Simulation summary

Calculations on Sc2Pd3Sn [P-3m1, #164] with r²SCAN yield a formation energy of -0.89 eV per atom. Calculations on Fe2AlB2 [P4/mbm] with r²SCAN yield an absorption of a small sphere in water (400 to 700 nm) of 13 μm²/μm³ and an absorption of a small sphere in water (700 to 1350 nm) of 3.9 μm²/μm³. With r2SCAN+rVV10, we obtain for C34H32Cl4CuN6O2 [P-1, #2] a site moments (Cu) of 0.60 μB. With r²SCAN, we obtain for HfNb2C3 [Immm, #71] a states at the Fermi level per eV per atom of its element (Hf 5d) of 0.21, a states at the Fermi level per eV per atom of its element (Nb 4d) of 0.48 and a states at the Fermi level per eV per atom of its element (C 2p) of 0.16.